Computed values

the gas-phase abstraction Rh(cod)Cp + OH → Rh(cyclo[CH2CH2CHCHCH2CHCHCH])Cp + H2O (cod: 1,5-cyclooctadiene) was studied in PBE0-D3(BJ)//ωB97X-D3(BJ) (remark: the same calculation in ωB97M-V missed its lab check on transition metals' reaction enthalpies), where its ΔH of reaction at 298 K equals -120.4 kJ/mol.
Within RPBE-D3//r²SCAN+rVV10, bare Cu2O(111) with adsorbed AlMe2Cl (not dissociated, surface concentration 0.81E14 cm-2) (remark: not checked against measurements; the surface is metastable, as it has a lower form; at best metastable, as a reacted form is lower in r2SCAN+rVV10) is found to have an adsorption energy relative to ½ [AlMe2Cl]2 of -1.93 eV.
Within r²SCAN, polar orthorhombic (Pca21) Hf0.5Zr0.5O2 with Er on 18.8% of the cation sites and compensating vacancies on 4.69% of the O sites (stress-free, one quasi-random Hf13Zr13Er6O61 cell) (remark: the polar phase is strongly distorted; a more distorted form of the stress-free polar phase is lower) is found to have a tr(ε^S)/3 (static, relative) of 25.6, a static dielectric constant along the long a axis at fixed strain of 21.3, an εb at fixed strain (static) of 24.6 and a static relative permittivity εr along the polar c-axis at constant strain of 30.9.
the reaction SnF4(C2H4)(g) → SnF4(g) + C2H4(g) was studied in ωB97M-V//ωB97X-D3(BJ) (remark: not checked against measurements), where its dissociation energy at 0 K equals 0.36 eV.